{"formula": "LaGdGa2Al6", "sg": "Amm2", "xc": "HSE06 hybrid DFT", "computed band gap [eV]": 0.00}
{"formula": "β-NOTa", "sg": "#14", "case": "-0.8% biaxial strain in the (010) plane", "measured": "unstrained NOTa (P21/c): band gap = 2.4 eV", "xc": "PBE0+SOC", "computed band gap [eV]": 3.80}
{"formula": "tetragonal BaGeSnZn2", "sg": "#107", "xc": "DFT-LDA", "computed band gap [eV]": 0.00}
{"formula": "rhombohedral Al2As4Ga5Sb3", "sg": "#160", "case": "-0.5% biaxial strain in the (10-10) plane", "xc": "r2SCAN+D4", "computed band gap [eV]": 0.00}
{"formula": "trigonal Au2Cu2SrY", "sg": "#164", "xc": "HSE06 hybrid DFT", "computed band gap [eV]": 0.00}
{"formula": "tetragonal Al4FeNi3", "sg": "#123", "case": "-2.4% biaxial strain in the (100) plane", "xc": "GGA-PBEsol", "computed band gap [eV]": 0.00}
{"formula": "orthorhombic CSi3Sn2", "sg": "#44", "case": "-1.5% biaxial strain in the (100) plane", "xc": "mBEEF", "computed band gap [eV]": 0.00}
{"formula": "Cs2MgH4", "sg": "I4/mmm", "case": "+2.4% biaxial strain in the (100) plane", "xc": "PBEsol+D3", "computed band gap [eV]": 2.86}
{"formula": "tetragonal Pt2SrZr2", "sg": "#139", "xc": "DFT-LDA", "computed band gap [eV]": 0.00}
{"formula": "Ga3AlAsSb3", "sg": "Pmm2", "xc": "r2SCAN meta-GGA", "computed band gap [eV]": 0.52}
{"formula": "tetragonal Al2GeTe", "sg": "#122", "xc": "r2SCAN meta-GGA", "computed band gap [eV]": 1.36}
{"formula": "tetragonal AlCr2Mn3", "sg": "#123", "case": "at 10 GPa", "xc": "optB88-vdW", "computed band gap [eV]": 0.00}